Calculated properties

Task: estimate the r2SCAN result for cubic Zr6PdSb in Pm-3 (at the lattice parameters of Ti6PdSb) (remark: doubtful).
Answer: density of states within about 0.2 eV of the Fermi level 0.503 states/eV per atom

Task: estimate the r2SCAN+rVV10 result for Mo3N2 in R-3m.
Answer: density of states within about 0.2 eV of the Fermi level 0.518 states/eV per atom

Q: What does r2SCAN+SOC give for tetragonal Sc2Te in I4/mmm?
A: The density of states within about 0.2 eV of the Fermi level is 0.909 states/eV per atom.

Task: estimate the BEEF-vdW result for tetragonal YCo2Ge2 in I4/mmm.
Answer: density of states within about 0.2 eV of the Fermi level 0.698 states/eV per atom

Task: estimate the r2SCAN result for monoclinic InGaPSb in P21/m.
Answer: density of states within about 0.2 eV of the Fermi level 0.324 states/eV per atom

Q: What does PBEsol give for hexagonal ScCo3B2 in P6/mmm (uniaxial [11-20] strain of +1%)?
A: The density of states within about 0.2 eV of the Fermi level is 0.509 states/eV per atom, the energy relative to the unstrained cell is 1.109 meV/atom and the uniaxial stress, positive in tension is 3.228 GPa.

Q: What does HSE06 give for trigonal BaSi2 in P-3m1 (+1.5% biaxial strain in the (10-10) plane)?
A: The density of states within about 0.2 eV of the Fermi level is 0.188 states/eV per atom, the mean Fermi velocity is 6.044 10⁵ m/s, the energy relative to the unstrained cell is 3.719 meV/atom and the mean in-plane stress, positive in tension is 1.569 GPa.

Task: estimate the HSE06 result for hexagonal Au2Al in P63/mmc (remark: doubtful: it relaxed to a cell whose proportions differ from the given one's by over 8%).
Answer: density of states within about 0.2 eV of the Fermi level 0.246 states/eV per atom

Task: estimate the SCAN result for cubic SrAg5 in F-43m.
Answer: density of states within about 0.2 eV of the Fermi level 0.456 states/eV per atom

Task: estimate the M11-L result for PdAg3 in P63/mmc.
Answer: density of states within about 0.2 eV of the Fermi level 0.245 states/eV per atom

Q: What does SCAN give for cubic Zn2CuAs in Fm-3m?
A: The density of states within about 0.2 eV of the Fermi level is 0.209 states/eV per atom and the mean Fermi velocity is 8.496 10⁵ m/s.

Task: estimate the r2SCAN result for cubic V3W5 in Im-3m (+1.5% equibiaxial strain in (110)).
Answer: density of states within about 0.2 eV of the Fermi level 0.573 states/eV per atom, energy relative to the unstrained cell 8.690 meV/atom and mean in-plane stress, positive in tension 5.833 GPa

Task: estimate the r2SCAN result for trigonal V2CuCS2 in P3m1.
Answer: density of states within about 0.2 eV of the Fermi level 0.433 states/eV per atom, Drude plasma energy (mean over directions) 3.085 eV, Drude plasma energy (in the basal plane) 3.574 eV, Drude plasma energy (along c) 1.734 eV, resistivity times mean free path, ρλ (mean over directions) 16.74 10⁻¹⁶ Ω m² and resistivity times mean free path, ρλ (in the basal plane) 12.90 10⁻¹⁶ Ω m²

Experiment gives MnPd (P4/mmm) an ordered moment of 4.4 μB (for Mn, neutron diffraction).
Task: estimate the mBEEF result for B2 MnPd in Pm-3m (remark: not the ground state).
Answer: density of states within about 0.2 eV of the Fermi level 0.520 states/eV per atom, spin polarisation near the Fermi level -40.62 % and largest spin moment on one atom 4.227 μB

Task: estimate the HSE06 result for orthorhombic niobium subnitride in Pnnm.
Answer: density of states within about 0.2 eV of the Fermi level 0.387 states/eV per atom

Task: estimate the HSE06 result for cubic IrCoCuAl in F-43m.
Answer: density of states within about 0.2 eV of the Fermi level 0.296 states/eV per atom, spin polarisation near the Fermi level -22.49 %, shear modulus (Hill average) 67.24 GPa, Young's modulus (Hill average) 179.4 GPa, elastic constant C11 220.8 GPa and elastic constant C12 160.1 GPa

Task: estimate the TM result for trigonal PdNiIn3 in P3m1.
Answer: density of states within about 0.2 eV of the Fermi level 0.314 states/eV per atom

Q: What does r2SCAN+rVV10 give for rhombohedral PdNi2Ge4 in R-3m (+3% equibiaxial strain in (0001))?
A: The density of states within about 0.2 eV of the Fermi level is 0.325 states/eV per atom, the energy relative to the unstrained cell is 21.82 meV/atom and the mean in-plane stress, positive in tension is 7.377 GPa.

Task: estimate the r2SCAN result for hexagonal Pd2Ge in P-62m (+2% equibiaxial strain in (0001)).
Answer: density of states within about 0.2 eV of the Fermi level 0.235 states/eV per atom, energy relative to the unstrained cell 4.889 meV/atom and mean in-plane stress, positive in tension 1.985 GPa

Q: What does PBEsol give for tetragonal SrIr2B2N in I4/mmm (under 5 GPa)?
A: The density of states within about 0.2 eV of the Fermi level is 0.297 states/eV per atom.

Task: estimate the PBEsol result for NiAs-type AuSn (+1% uniaxial deformation along [0001], cell otherwise fixed).
Answer: density of states within about 0.2 eV of the Fermi level 0.332 states/eV per atom, mean Fermi velocity 11.51 10⁵ m/s, energy relative to the unstrained cell 1.222 meV/atom and uniaxial stress, positive in tension 1.644 GPa

Task: estimate the PBEsol result for orthorhombic TaNbTiN3 in Amm2.
Answer: density of states within about 0.2 eV of the Fermi level 0.484 states/eV per atom, shear modulus (Hill average) 210.9 GPa, Young's modulus (Hill average) 518.2 GPa, Drude plasma energy (mean over directions) 3.256 eV, resistivity times mean free path, ρλ (mean over directions) 14.96 10⁻¹⁶ Ω m² and Poisson's ratio (Hill average) 0.229

Task: estimate the r2SCAN result for orthorhombic Hf3VC4 in Pmmm (at the lattice parameters of Hf3TaC4).
Answer: density of states within about 0.2 eV of the Fermi level 0.309 states/eV per atom

Task: estimate the HSE06 result for Mg2Pd2Al in Immm (+1.5% uniaxial strain along [001], other dimensions held).
Answer: density of states within about 0.2 eV of the Fermi level 0.332 states/eV per atom, energy relative to the unstrained cell 0.932 meV/atom and uniaxial stress, positive in tension 1.427 GPa